DFT results

reaction Ni(acac)2(g) + 2 SiH3N(CH3)2(g) → NiSi2(s) + 2 CH3NCH2(g) + 3 C2H2(g) + 4 CO(g) + 8 H2(g), acac: acetylacetonate | RPBE//rev-vdW-DF2 (remark: this method missed its lab check, putting depositions too far uphill) | electronic reaction energy: 13.05 eV | reaction free energy with each gas at 1 bar (200 °C): 1.84 eV | reaction free energy with each gas at 1 bar (300 °C): -0.10 eV | reaction free energy with each gas at 1 bar (400 °C): -2.06 eV
gas-phase reaction BMe2(O2CH) → BMe2 + O2CH | PBE0-D3(BJ) (remark: not checked against measurements) | bond dissociation enthalpy at 298 K: 527.3 kJ/mol | reaction entropy at 298 K and 1 bar: 208 J/(mol K)